DFT results

At the r2SCAN level, TaMo3 [Immm] shows a phonon-limited resistivity at 300 K of 4.7 μΩ cm.
At the PBEsol level, C14 HfFe2 [P63/mmc] shows a phonon-limited resistivity at 300 K of 49.0 μΩ cm.
According to r2SCAN, tetragonal BaAuGe3 [No. 107] has a phonon-limited resistivity at 300 K of 21.0 μΩ cm.
At the PBEsol+SOC level, orthorhombic HfTi2N [No. 65] shows a phonon-limited resistivity at 300 K of 19.0 μΩ cm.
According to r2SCAN, rhombohedral Ga2Ti5N3 [No. 166] has a phonon-limited resistivity at 300 K of 57.0 μΩ cm.
According to r2SCAN, tetragonal Rh5Zn4Ga [No. 123] has a phonon-limited resistivity at 300 K of 4.8 μΩ cm.
According to PBEsol+SOC, Ir2ZnB2 [I4/mmm] has a phonon-limited resistivity at 300 K of 15.0 μΩ cm.
According to PBEsol+SOC, Hf2Ni [I4/mcm] has a phonon-limited resistivity at 300 K of 160.0 μΩ cm.